Simulation summary

According to LAK on r²SCAN geometries, an O atom (bonded to 1 In, 1 Ga and 2 Zn; 2.88 Å from the defect) at an O vacancy (charge +2; the missing O was bonded to 1 In, 2 Ga and 1 Zn; nearest metals In at 2.2 Å, Zn at 2.4 Å, Ga at 2.5 Å, Ga at 2.8 Å and In at 3.1 Å) in InGaZnO$_{4}$ quenched into the amorphous state at 3 K ps⁻¹ (remark: such values missed their lab check; a learned potential made the glass) has a quadrupole coupling C_Q of ¹⁷O of -1.58 MHz.

At the HSE06 on r²SCAN geometries level, an O atom (bonded to 2 In and 2 Zn; 2.82 Å from the defect) at interstitial H (charge -1; as H on metal; nearest metals Zn at 1.6 Å, Zn at 1.7 Å, Zn at 2.9 Å, In at 2.9 Å and Ga at 3.0 Å) in amorphous InGaZnO_x (In/Ga/Zn molar ratio 5/1/3) (remark: such values missed their lab check; a learned potential made the glass; usually not the lowest form at this charge) shows a quadrupole coupling C_Q of ¹⁷O of -2.26 MHz.

According to r²SCAN, an O atom (bonded to 2 In and 1 Zn; 3.06 Å from the defect) at interstitial H (charge -1; as H on metal; nearest metals Zn at 1.6 Å, In at 2.3 Å, In at 2.6 Å, Ga at 3.4 Å and In at 3.6 Å) in amorphous In-Ga-Zn oxide (In:Ga:Zn = 2:2:1) (remark: such values missed their lab check; a learned potential made the glass; usually not the lowest form at this charge) has a quadrupole coupling C_Q of ¹⁷O of 3.77 MHz and a field-gradient asymmetry η of 0.46.